Simulation summary

crystal & symmetry & system & functional & cell volume per atom [A^3/atom] \\
\hline
monoclinic Cs$_2$O$_6$IBr & Cm, no. 8 & - & MACE-MPA-0 (machine-learned potential) & 23 \\
hexagonal In$_2$SeS & P-6m2, no. 187 & +0.8% equibiaxial strain in (0001) & PBE+D3(BJ) & 28 \\